An O atom (bonded to 1 In and 2 Zn; 3.63 Å from the defect) at interstitial H (charge +1; as a hydroxyl; nearest metals In at 2.6 Å, Zn at 2.7 Å, In at 2.8 Å, Ga at 3.0 Å and In at 3.1 Å) in amorphous InGaZnO4 of low density (5.53 g/cm³) was studied in LAK on r2SCAN geometries (remark: such values missed their lab check; a learned potential made the glass; the sign means little, as η is near 1), where its ¹⁷O quadrupole coupling C_Q (eQV_zz/h) equals 4.73 MHz.